First-principles data

HfTi3Ni3Si5 (space group Pm), neutral Ti monovacancy (next to 4 Ni, 6 Si and 2 Ti), 24-atom cell, from the pure elements
functional: PET-OMat-S (machine-learned potential)
energy of formation: 2.4 eV

Ta2MoRh9 (space group P4/mmm), neutral Rh monovacancy (site 2 of 4), 48-atom cell, from the pure elements
functional: HSE06
remark: doubtful: it includes the strain energy of another functional's geometry
energy of formation: 3.2 eV

half-Heusler NbIrGe (space group F-43m), neutral Ir-on-Ge antisite defect, 48-atom cell, from the pure elements
functional: SevenNet-0 (machine-learned potential)
energy of formation: 0.9 eV

TiTaWMo (space group F-43m), neutral Mo monovacancy, 32-atom cell, from the pure elements
functional: PET-OMAD-S (machine-learned potential)
energy of formation: 2.6 eV

W2Mo5 (space group I4/mmm), neutral W monovacancy, 35-atom cell, Mo-rich
functional: PET-MAD-S 1.6 (machine-learned potential)
energy of formation: 2.7 eV

In2SnTe (space group I-42d), neutral Sn-on-Te antisite defect, 32-atom cell, from the pure elements
functional: r²SCAN
remark: doubtful
energy of formation: 1.4 eV

VCo7 (space group Fm-3m), neutral Co monovacancy (next to 10 Co and 2 V), 32-atom cell, Co-rich
functional: r2SCAN+rVV10
remark: doubtful
energy of formation: 1.9 eV

CaLaY2Ru (space group P4/mmm), neutral Y vacancy (site 1 of 2), 30-atom cell, from the pure elements
functional: PBEsol
energy of formation: 1.6 eV

LaRh2Cu4 (space group I4/mmm), neutral La monovacancy, 28-atom cell, from the pure elements
functional: r2SCAN+SOC
energy of formation: 3.4 eV

Sr2Au4ZnGe3 (space group P-4m2), neutral Ge monovacancy (4-fold site), 30-atom cell, from the pure elements
functional: PET-OMat-S (machine-learned potential)
energy of formation: 1.0 eV

GaAlPAs (space group Pmm2), neutral Ga-on-As antisite defect, 32-atom cell, from the pure elements
functional: PET-OMat-S (machine-learned potential)
energy of formation: 2.5 eV

TiPt6In (space group P4/mmm), neutral N interstitial, 32-atom cell, from the pure elements
functional: PBEsol
energy of formation: 2.4 eV